Relaxed structures from a DFT study of an O vacancy near the interface of orthorhombic HfO2(100) on amorphous SiO2

They can include metastable forms and reference structures, such as a clean host or a free molecule. Learned potentials proposed many of the starting structures, and made any amorphous part.

A periodic cell (Hf50O173Si37, charge -1, net moment 1 μB), relaxed in HSE06:
260
Lattice="11.2608 0 0 0.0512 11.2991 0 0 0 25.829" pbc="T T T"
O 9.645 7.982 0.028
O 11.195 10.229 0.034
O 6.715 1.086 0.109
O 2.872 6.043 0.076
O 9.273 1.867 0.193
O 4.918 7.679 0.206
O 0.353 6.783 0.301
O 7.236 8.852 0.293
O 4.881 4.164 0.4
O 2.48 10.966 0.358
Hf 2.417 1.858 0.913
Hf 9.085 4.107 0.922
Hf 1.102 4.989 0.977
Hf 3.552 9.334 1.117
Hf 4.609 5.899 1.242
Hf 11.266 8.58 1.189
Hf 5.89 2.799 1.324
Hf 6.824 10.714 1.25
Hf 10.427 0.615 1.412
Hf 8.2 7.377 1.417
O 8.77 10.704 1.737
O 4.239 1.601 1.757
O 10.875 3.693 1.823
O 6.543 6.193 1.863
O 1.865 8.434 1.898
O 0.958 1.083 2.43
O 7.682 3.317 2.382
O 2.022 3.381 2.415
O 5.347 10.044 2.396
O 3.191 5.554 2.588
O 8.857 5.586 2.566
O 4.162 7.873 2.648
O 9.911 7.895 2.558
O 6.478 1.019 2.695
O 11.003 10.194 2.666
O 0.726 6.113 2.927
O 5.306 3.985 3.009
O 7.508 8.611 3.008
O 3.04 10.666 2.989
O 9.776 1.627 3.078
Hf 4.622 0.502 3.593
Hf 0.279 2.822 3.592
Hf 7.04 5.082 3.627
Hf 2.431 7.285 3.61
Hf 9.265 9.64 3.719
Hf 7.939 1.797 4.006
Hf 3.436 4.045 3.977
Hf 10.272 6.264 4.016
Hf 5.658 8.539 3.966
Hf 1.281 10.824 3.97
O 3.503 1.953 4.429
O 10.322 4.209 4.504
O 5.822 6.48 4.469
O 1.277 8.739 4.499
O 8.091 11.046 4.508
O 0.533 1.268 5.003
O 7.301 3.54 5.026
O 5.068 10.299 4.997
O 2.769 5.781 5.068
O 9.555 8.059 5.052
O 1.688 3.522 5.172
O 8.459 5.787 5.199
O 6.176 1.272 5.27
O 3.952 8.025 5.251
O 10.707 10.318 5.251
O 9.157 1.996 5.736
O 4.674 4.225 5.681
O 0.204 6.497 5.704
O 6.948 8.77 5.678
O 2.486 11.023 5.697
Hf 2.319 1.78 6.251
Hf 9.098 4.047 6.282
Hf 4.579 6.286 6.263
Hf 0.095 8.575 6.267
Hf 6.849 10.834 6.259
Hf 10.351 0.61 6.616
Hf 5.849 2.846 6.638
Hf 1.378 5.083 6.63
Hf 8.108 7.372 6.6
Hf 3.649 9.612 6.609
O 4.147 1.676 7.139
O 10.929 3.927 7.149
O 6.419 6.184 7.1
O 1.926 8.505 7.142
O 8.672 10.744 7.147
O 0.874 1.101 7.579
O 3.151 5.625 7.639
O 9.891 7.897 7.636
O 5.416 10.168 7.606
O 7.638 3.391 7.677
O 2.032 3.342 7.837
O 8.761 5.638 7.824
O 11.025 10.145 7.82
O 6.546 1.123 7.909
O 4.28 7.912 7.856
O 0.79 6.199 8.331
O 7.523 8.502 8.335
O 9.778 1.689 8.403
O 5.255 3.908 8.354
O 3.096 10.721 8.382
Hf 4.775 0.596 8.908
Hf 0.257 2.833 8.934
Hf 6.936 5.138 8.889
Hf 2.533 7.33 8.876
Hf 9.21 9.667 8.867
Hf 10.213 6.329 9.194
Hf 1.256 10.695 9.164
Hf 7.954 1.877 9.318
Hf 5.703 8.618 9.286
Hf 3.404 3.959 9.356
O 5.724 6.536 9.676
O 1.229 8.657 9.678
O 10.273 4.271 9.759
O 3.554 1.858 9.934
O 8.257 11.177 9.924
O 0.617 1.115 10.095
O 2.792 5.772 10.21
O 9.582 8.1 10.233
O 5.22 10.399 10.181
O 7.364 3.653 10.36
O 8.402 5.916 10.4
O 10.676 10.279 10.363
O 1.645 3.406 10.476
O 6.213 1.406 10.562
O 3.898 8.112 10.567
O 4.774 4.195 10.912
O 11.226 6.482 11.047
O 6.986 8.875 10.966
O 9.186 2.176 11.145
O 2.253 10.677 11.212
Hf 2.174 1.53 11.443
Hf 4.472 6.251 11.405
Hf 0.102 8.561 11.405
Hf 9.101 4.252 11.475
Hf 6.714 10.891 11.631
Hf 10.017 0.393 11.676
Hf 8.198 7.489 11.843
Hf 6.012 3.011 12.052
O 6.383 6.264 12.155
Hf 1.312 5.609 12.328
O 1.777 7.808 12.291
Hf 3.304 9.248 12.401
O 10.914 4.151 12.495
O 8.473 11.01 12.525
O 0.329 1.556 12.597
O 3.249 5.31 12.742
O 3.456 1.161 12.898
O 9.868 8.147 12.883
O 11.012 10.256 12.948
O 8.807 5.784 13.005
O 5.007 10.375 13.015
O 6.1 1.193 13.061
O 1.903 3.474 13.217
O 7.597 3.738 13.193
O 4.574 7.598 13.175
Si 0.355 2.975 13.353
O 4.784 3.49 13.512
O 7.221 8.193 13.534
Si 6.074 7.103 13.572
Si 4.722 0.576 13.699
Si 10.298 9.246 14.015
Si 3.363 4.023 14.068
Si 7.866 5.086 14.149
O 2.636 9.6 14.238
O 1.001 5.891 14.262
O 6.511 5.907 14.609
O 10.898 2.86 14.746
O 0.24 8.682 14.922
O 9.12 9.571 15.078
O 3.387 5.254 15.162
O 4.626 0.815 15.31
O 2.993 2.831 15.257
Si 1.763 8.954 15.42
O 8.705 4.946 15.532
Si 2.013 5.997 15.534
O 2.331 7.532 15.926
O 0.076 0.586 16.034
O 9.034 1.687 16.111
Si 10.608 2.021 16.082
Si 4.07 2.113 16.176
O 5.267 3.191 16.476
O 9.389 7.349 16.525
Si 9.101 8.947 16.587
O 1.618 9.913 16.736
O 1.41 5.205 16.819
Si 9.425 5.733 16.789
Si 0.31 10.748 17.177
Si 7.916 1.536 17.262
O 11.101 2.994 17.257
O 7.653 9.198 17.332
O 10.278 9.759 17.372
Si 0.081 4.593 17.489
O 3.506 1.707 17.68
O 7.556 3.055 17.705
Si 6.054 3.633 17.806
O 6.131 5.218 18.146
O 8.691 5.478 18.209
O 0.403 0.306 18.547
O 8.566 0.775 18.535
Si 6.979 8.913 18.798
Si 7.366 5.837 19.026
O 5.389 2.855 19.052
O 0.276 4.607 19.112
O 5.361 8.917 19.063
Si 4.049 1.976 19.195
O 7.401 7.426 19.213
O 1.038 7.025 19.604
O 7.532 10.033 19.823
Si 8.446 0.014 19.944
O 4.439 0.583 19.91
O 0.979 9.629 19.951
Si 0.22 11.022 20.031
Si 0.928 5.533 20.231
O 3.145 2.748 20.315
O 3.119 8.351 20.448
O 9.938 10.777 20.379
O 7.375 5.165 20.483
Si 1.52 8.26 20.521
Si 4.676 8.689 20.532
O 2.411 5.137 20.729
O 7.94 1.053 21.057
O 4.909 4.532 21.148
O 0.753 0.672 21.177
Si 3.4 4.022 21.319
O 5.383 7.477 21.333
Si 4.527 0.214 21.49
O 4.906 9.949 21.513
O 0.058 5.595 21.602
Si 6.419 4.678 21.682
O 0.85 8.055 21.987
O 3.139 0.506 22.214
O 7.013 3.282 22.195
O 5.659 1.038 22.29
Si 7.13 1.691 22.275
Si 1.593 0.76 22.535
Si 0.356 6.701 22.755
O 3.221 3.794 22.927
O 6.388 5.74 22.909
Si 5.472 7.075 22.894
O 1.321 2.208 23.186
O 4.034 6.852 23.569
O 1.225 10.931 23.633
O 7.957 1.421 23.655
O 1.577 6.361 23.74
O 10.294 6.786 23.667
O 6.202 8.258 23.747
Si 2.479 2.931 24.093
Si 2.777 7.042 24.605
O 3.326 1.826 24.888
Si 7.889 1.92 25.173
O 2.61 8.545 25.167
Si 5.872 8.708 25.243
Si 1.165 11.081 25.223
Si 10.142 6.442 25.255
O 1.869 3.616 25.484
O 10.645 4.806 25.504
O 7.431 3.419 25.571
O 5.207 10.13 25.624
O 0.6 1.244 25.747
O 8.602 5.889 25.806

A periodic cell (Hf50O173Si37, charge -2), relaxed in HSE06:
260
Lattice="11.2608 0 0 0.0512 11.2991 0 0 0 25.829" pbc="T T T"
O 9.645 7.982 0.023
O 11.195 10.231 0.032
O 6.72 1.087 0.102
O 2.87 6.041 0.084
O 9.273 1.871 0.196
O 4.917 7.684 0.212
O 0.349 6.779 0.306
O 7.235 8.852 0.292
O 4.883 4.165 0.401
O 2.48 10.964 0.36
Hf 2.42 1.856 0.911
Hf 9.085 4.104 0.919
Hf 1.102 4.982 0.97
Hf 3.551 9.331 1.115
Hf 4.61 5.9 1.24
Hf 11.267 8.58 1.184
Hf 6.824 10.717 1.244
Hf 5.894 2.797 1.319
Hf 10.428 0.614 1.409
Hf 8.202 7.377 1.412
O 8.77 10.702 1.731
O 4.242 1.6 1.757
O 10.875 3.689 1.822
O 6.546 6.19 1.858
O 1.863 8.433 1.899
O 0.958 1.082 2.432
O 7.684 3.316 2.381
O 2.023 3.382 2.413
O 5.351 10.045 2.396
O 3.2 5.554 2.592
O 8.858 5.585 2.564
O 4.16 7.875 2.647
O 9.913 7.894 2.554
O 6.481 1.02 2.689
O 11.002 10.193 2.664
O 0.728 6.108 2.928
O 5.31 3.98 3.009
O 7.511 8.605 3.007
O 3.041 10.666 2.99
O 9.777 1.623 3.076
Hf 4.625 0.503 3.592
Hf 0.281 2.821 3.592
Hf 7.041 5.081 3.626
Hf 2.431 7.284 3.611
Hf 9.265 9.638 3.718
Hf 7.94 1.796 4.004
Hf 3.438 4.043 3.977
Hf 10.274 6.263 4.014
Hf 5.658 8.539 3.965
Hf 1.281 10.822 3.97
O 3.502 1.95 4.426
O 10.322 4.207 4.501
O 5.823 6.479 4.462
O 1.276 8.738 4.496
O 8.088 11.043 4.501
O 0.532 1.267 5.003
O 7.301 3.539 5.024
O 9.554 8.057 5.048
O 5.066 10.297 4.996
O 2.768 5.778 5.064
O 1.688 3.52 5.168
O 8.46 5.785 5.197
O 3.952 8.024 5.247
O 10.707 10.317 5.248
O 6.174 1.271 5.261
O 9.155 1.992 5.733
O 4.675 4.223 5.676
O 0.203 6.497 5.7
O 6.947 8.768 5.675
O 2.484 11.022 5.695
Hf 2.317 1.78 6.252
Hf 9.096 4.045 6.284
Hf 4.578 6.286 6.263
Hf 0.092 8.575 6.269
Hf 6.848 10.833 6.258
Hf 10.35 0.608 6.619
Hf 5.849 2.844 6.637
Hf 1.377 5.083 6.628
Hf 8.107 7.37 6.602
Hf 3.647 9.611 6.61
O 4.146 1.674 7.134
O 10.926 3.924 7.146
O 6.42 6.178 7.093
O 1.924 8.501 7.136
O 8.673 10.737 7.135
O 0.875 1.099 7.58
O 3.147 5.627 7.623
O 9.89 7.893 7.632
O 5.415 10.166 7.603
O 7.638 3.388 7.673
O 2.029 3.342 7.831
O 8.76 5.636 7.823
O 4.28 7.909 7.85
O 11.023 10.145 7.821
O 6.545 1.123 7.896
O 5.255 3.904 8.346
O 0.787 6.196 8.328
O 7.519 8.496 8.328
O 9.775 1.686 8.398
O 3.092 10.715 8.378
Hf 4.777 0.593 8.909
Hf 0.256 2.832 8.938
Hf 6.936 5.134 8.894
Hf 2.533 7.329 8.876
Hf 9.204 9.665 8.868
Hf 10.213 6.323 9.202
Hf 1.255 10.694 9.172
Hf 7.952 1.872 9.32
Hf 5.7 8.611 9.29
Hf 3.404 3.949 9.354
O 5.724 6.532 9.667
O 1.223 8.655 9.673
O 10.271 4.266 9.76
O 3.545 1.848 9.921
O 8.23 11.167 9.894
O 0.603 1.113 10.098
O 2.804 5.764 10.178
O 9.579 8.097 10.227
O 5.211 10.393 10.178
O 7.362 3.648 10.358
O 8.401 5.91 10.4
O 10.665 10.281 10.363
O 6.203 1.404 10.548
O 1.647 3.396 10.471
O 3.891 8.105 10.558
O 4.77 4.19 10.903
O 6.982 8.871 10.957
O 9.183 2.167 11.14
O 11.221 6.477 11.052
O 2.243 10.677 11.21
Hf 2.168 1.53 11.447
Hf 4.455 6.241 11.405
Hf 0.096 8.56 11.407
Hf 9.095 4.246 11.487
Hf 6.705 10.891 11.629
Hf 10.033 0.395 11.69
Hf 8.193 7.485 11.846
Hf 6.004 3.013 12.063
O 6.37 6.265 12.143
O 1.769 7.811 12.289
Hf 1.287 5.615 12.376
Hf 3.302 9.244 12.413
O 10.906 4.138 12.502
O 8.473 11 12.496
O 0.339 1.557 12.604
O 3.222 5.318 12.726
O 3.469 1.175 12.878
O 9.865 8.145 12.876
O 11.012 10.247 12.944
O 6.099 1.193 13.046
O 8.796 5.782 13.004
O 5.001 10.38 13.007
O 7.593 3.742 13.184
O 4.566 7.598 13.169
O 1.882 3.49 13.259
Si 0.336 2.968 13.391
O 4.772 3.514 13.501
O 7.211 8.191 13.523
Si 6.066 7.098 13.566
Si 4.724 0.582 13.704
Si 10.298 9.239 14.02
Si 3.352 4.003 14.106
Si 7.862 5.081 14.161
O 2.641 9.59 14.241
O 0.971 5.915 14.289
O 6.499 5.902 14.598
O 10.846 2.842 14.754
O 0.251 8.67 14.901
O 9.122 9.559 15.072
O 3.361 5.268 15.153
O 4.614 0.821 15.297
O 3.021 2.821 15.275
Si 1.757 8.959 15.431
O 8.699 4.961 15.535
Si 1.993 6.002 15.56
O 2.321 7.536 15.947
O 0.009 0.591 16.038
O 8.931 1.684 16.08
Si 10.475 2.007 16.1
Si 4.123 2.121 16.205
O 5.245 3.268 16.494
O 9.433 7.343 16.486
Si 9.105 8.934 16.586
O 1.599 9.938 16.719
O 1.395 5.193 16.829
Si 9.429 5.735 16.798
Si 7.687 1.397 17.204
O 11.072 2.978 17.245
Si 0.282 10.766 17.173
O 7.655 9.126 17.318
O 10.282 9.737 17.375
Si 0.061 4.56 17.491
O 3.538 1.704 17.695
O 7.6 3.057 17.694
Si 6.125 3.628 17.807
O 6.158 5.233 18.157
O 8.717 5.553 18.235
O 8.678 0.857 18.51
O 0.425 0.296 18.55
Si 6.99 8.938 18.8
Si 7.371 5.864 19.041
O 5.401 2.909 19.073
O 0.282 4.587 19.115
O 5.366 8.938 19.069
Si 4.101 1.986 19.198
O 7.383 7.452 19.273
O 1.053 7.009 19.608
O 7.554 10.085 19.776
Si 8.475 0.083 19.871
O 4.475 0.595 19.93
O 0.937 9.606 19.955
Si 0.209 11.019 20.028
Si 0.935 5.515 20.227
O 3.173 2.737 20.331
O 3.117 8.382 20.442
O 9.936 10.807 20.405
O 7.394 5.181 20.501
Si 1.521 8.256 20.515
Si 4.681 8.705 20.528
O 2.414 5.124 20.739
O 7.943 1.073 21.039
O 0.791 0.653 21.169
O 4.916 4.552 21.174
Si 3.416 4.015 21.318
O 5.359 7.479 21.337
Si 4.556 0.22 21.5
O 4.918 9.95 21.529
O 0.063 5.582 21.602
Si 6.434 4.686 21.686
O 0.873 8.038 21.994
O 3.169 0.505 22.24
O 7.015 3.292 22.218
O 5.681 1.037 22.319
Si 7.15 1.698 22.258
Si 1.617 0.748 22.526
Si 0.364 6.688 22.75
O 3.228 3.791 22.933
O 6.397 5.752 22.918
Si 5.468 7.075 22.89
O 1.333 2.191 23.191
O 7.98 1.429 23.649
O 4.035 6.849 23.582
O 1.238 10.924 23.632
O 10.301 6.781 23.665
O 6.196 8.261 23.747
O 1.574 6.345 23.753
Si 2.488 2.924 24.088
Si 2.774 7.036 24.606
O 3.336 1.828 24.9
Si 7.894 1.922 25.162
O 2.604 8.538 25.173
Si 5.87 8.71 25.24
Si 1.168 11.08 25.217
Si 10.144 6.44 25.25
O 1.87 3.611 25.482
O 10.646 4.801 25.501
O 7.432 3.419 25.573
O 5.205 10.132 25.627
O 0.602 1.243 25.747
O 8.605 5.888 25.805

A periodic cell (Hf50O173Si37, charge -2), relaxed in HSE06:
260
Lattice="11.2608 0 0 0.0512 11.2991 0 0 0 25.829" pbc="T T T"
O 9.638 7.98 0.025
O 11.18 10.227 0.041
O 6.71 1.071 0.118
O 2.855 6.028 0.138
O 9.263 1.862 0.199
O 4.913 7.666 0.213
O 0.331 6.768 0.325
O 7.222 8.837 0.263
O 4.871 4.15 0.417
O 2.464 10.948 0.363
Hf 2.414 1.849 0.914
Hf 9.074 4.099 0.919
Hf 1.082 4.963 0.964
Hf 3.542 9.319 1.121
Hf 11.258 8.576 1.192
Hf 6.816 10.693 1.248
Hf 5.887 2.784 1.334
Hf 4.612 5.887 1.258
Hf 10.418 0.609 1.416
Hf 8.194 7.373 1.407
O 8.764 10.691 1.733
O 4.232 1.588 1.763
O 10.861 3.672 1.821
O 6.547 6.178 1.864
O 1.853 8.424 1.908
O 0.954 1.075 2.437
O 7.684 3.305 2.389
O 2.015 3.382 2.411
O 5.342 10.036 2.403
O 3.228 5.548 2.633
O 8.857 5.578 2.559
O 4.155 7.87 2.648
O 9.904 7.886 2.556
O 6.474 1.007 2.697
O 10.995 10.186 2.67
O 0.731 6.09 2.934
O 5.313 3.959 3.024
O 7.499 8.608 2.994
O 3.034 10.655 2.994
O 9.772 1.61 3.086
Hf 4.618 0.491 3.596
Hf 0.277 2.812 3.595
Hf 7.042 5.069 3.631
Hf 2.429 7.272 3.617
Hf 9.259 9.629 3.721
Hf 7.933 1.785 4.01
Hf 3.436 4.032 3.993
Hf 10.273 6.251 4.014
Hf 5.652 8.53 3.968
Hf 1.275 10.813 3.974
O 3.494 1.937 4.433
O 10.316 4.195 4.503
O 5.822 6.47 4.465
O 1.268 8.727 4.5
O 8.083 11.032 4.507
O 0.526 1.259 5.009
O 7.297 3.528 5.032
O 9.549 8.047 5.05
O 5.061 10.287 5.002
O 2.758 5.77 5.084
O 1.684 3.508 5.176
O 8.458 5.774 5.197
O 3.947 8.013 5.244
O 6.169 1.26 5.269
O 10.701 10.307 5.252
O 9.149 1.982 5.739
O 4.671 4.213 5.686
O 0.194 6.483 5.706
O 6.945 8.757 5.674
O 2.477 11.01 5.699
Hf 2.312 1.767 6.259
Hf 9.092 4.035 6.288
Hf 4.574 6.278 6.268
Hf 0.089 8.564 6.271
Hf 6.843 10.823 6.264
Hf 10.344 0.598 6.622
Hf 5.846 2.832 6.644
Hf 1.373 5.073 6.637
Hf 8.105 7.358 6.603
Hf 3.643 9.6 6.612
O 4.14 1.664 7.141
O 6.419 6.166 7.096
O 1.923 8.484 7.134
O 8.668 10.728 7.142
O 10.921 3.912 7.151
O 0.87 1.087 7.587
O 3.148 5.611 7.636
O 9.889 7.881 7.636
O 5.413 10.153 7.61
O 7.634 3.377 7.68
O 2.021 3.332 7.843
O 8.76 5.623 7.824
O 4.28 7.894 7.842
O 11.019 10.133 7.819
O 6.537 1.111 7.903
O 0.784 6.181 8.334
O 7.521 8.482 8.327
O 9.771 1.68 8.402
O 5.252 3.892 8.355
O 3.088 10.705 8.372
Hf 4.767 0.583 8.918
Hf 0.248 2.826 8.943
Hf 6.934 5.126 8.898
Hf 2.533 7.316 8.877
Hf 9.206 9.653 8.871
Hf 10.209 6.314 9.206
Hf 1.25 10.695 9.17
Hf 7.946 1.862 9.325
Hf 5.701 8.597 9.286
Hf 3.405 3.942 9.359
O 5.715 6.517 9.67
O 1.224 8.648 9.668
O 10.269 4.255 9.774
O 3.526 1.845 9.918
O 8.233 11.157 9.898
O 0.595 1.116 10.104
O 2.797 5.753 10.191
O 9.585 8.086 10.234
O 5.192 10.375 10.186
O 7.356 3.639 10.364
O 8.397 5.904 10.396
O 10.669 10.27 10.362
O 6.195 1.391 10.548
O 1.636 3.406 10.496
O 3.892 8.087 10.532
O 4.768 4.177 10.914
O 6.982 8.858 10.949
O 9.168 2.151 11.148
O 11.225 6.458 11.059
O 2.246 10.685 11.168
Hf 4.449 6.224 11.416
Hf 0.111 8.546 11.41
Hf 2.151 1.54 11.456
Hf 9.082 4.234 11.488
Hf 6.709 10.879 11.626
Hf 10.022 0.376 11.692
Hf 8.202 7.482 11.848
Hf 6.003 2.997 12.079
O 6.371 6.253 12.143
O 1.796 7.813 12.274
Hf 3.324 9.268 12.324
Hf 1.281 5.564 12.364
O 8.471 10.968 12.5
O 0.316 1.537 12.616
O 10.863 4.112 12.56
O 3.213 5.277 12.736
O 3.48 1.152 12.852
O 9.889 8.116 12.891
O 11.016 10.228 12.935
O 6.101 1.176 13.047
O 8.794 5.779 12.986
O 5.028 10.359 12.983
O 7.591 3.741 13.202
O 4.569 7.587 13.155
O 1.834 3.466 13.27
Si 0.285 2.928 13.437
O 4.747 3.465 13.502
O 7.217 8.185 13.518
Si 6.069 7.093 13.561
Si 4.725 0.55 13.692
Si 10.341 9.21 14.027
Si 3.323 3.947 14.101
O 2.633 9.759 14.103
Si 7.88 5.09 14.163
O 1.008 5.912 14.282
O 6.514 5.903 14.602
O 10.766 2.734 14.794
O 0.335 8.675 14.88
O 9.186 9.526 15.103
O 2.961 2.738 15.239
O 3.364 5.176 15.178
O 4.595 0.764 15.29
Si 1.87 9.01 15.298
O 8.771 5.016 15.507
Si 2.095 6.102 15.488
O 2.602 7.62 15.63
O 0.391 0.637 16.046
Si 4.064 2.06 16.176
Si 10.929 2.073 16.286
O 5.175 3.214 16.437
O 9.566 7.367 16.566
Si 9.227 8.962 16.643
O 1.772 9.846 16.682
Si 9.509 5.739 16.793
Si 7.931 1.491 16.904
O 1.479 5.659 16.913
O 9.604 1.791 17.07
O 0.545 3.185 17.064
Si 0.52 10.75 17.15
O 10.431 9.832 17.334
O 7.802 9.14 17.432
O 7.556 3.073 17.475
Si 0.276 4.732 17.461
O 3.536 1.637 17.683
Si 6.093 3.608 17.706
O 6.149 5.206 18.068
O 8.735 5.523 18.19
O 7.693 0.706 18.422
O 0.788 0.189 18.556
Si 7.068 8.908 18.884
O 5.41 2.888 18.995
Si 7.367 5.799 18.968
O 0.359 4.724 19.095
O 5.435 9.052 19.117
Si 4.103 1.982 19.174
O 7.307 7.37 19.264
O 1.202 7.114 19.666
Si 8.227 0.142 19.788
O 9.818 0.102 19.931
O 4.492 0.626 19.959
O 7.749 9.903 19.96
Si 0.154 11.111 19.964
Si 1.014 5.614 20.241
O 0.448 9.549 20.16
O 3.164 2.756 20.283
O 7.398 5.086 20.413
O 3.014 8.877 20.373
Si 4.63 8.88 20.527
Si 1.476 8.412 20.578
O 2.462 5.153 20.772
O 7.776 1.031 21.067
O 0.717 0.644 21.191
O 4.939 4.494 21.16
Si 3.428 3.998 21.311
O 5.088 7.541 21.319
Si 4.541 0.294 21.543
Si 6.455 4.69 21.645
O 0.096 5.664 21.584
O 5.018 10.048 21.581
O 1.04 8.046 22.106
O 3.11 0.494 22.217
Si 7.089 1.742 22.299
O 7.065 3.344 22.269
O 5.571 1.199 22.396
Si 1.565 0.745 22.531
O 6.406 5.852 22.782
Si 0.414 6.704 22.784
Si 5.388 7.106 22.843
O 3.231 3.748 22.919
O 1.301 2.19 23.197
O 4.028 6.766 23.626
O 1.205 10.92 23.641
O 7.945 1.42 23.661
O 10.329 6.802 23.67
O 6.113 8.289 23.708
O 1.57 6.268 23.813
Si 2.475 2.906 24.083
Si 2.77 6.996 24.641
O 3.312 1.802 24.896
Si 7.879 1.91 25.176
Si 10.139 6.44 25.25
O 2.6 8.509 25.178
Si 5.844 8.701 25.226
Si 1.152 11.076 25.226
O 1.869 3.602 25.477
O 10.634 4.793 25.496
O 7.417 3.408 25.585
O 5.186 10.12 25.637
O 0.591 1.239 25.757
O 8.598 5.886 25.796
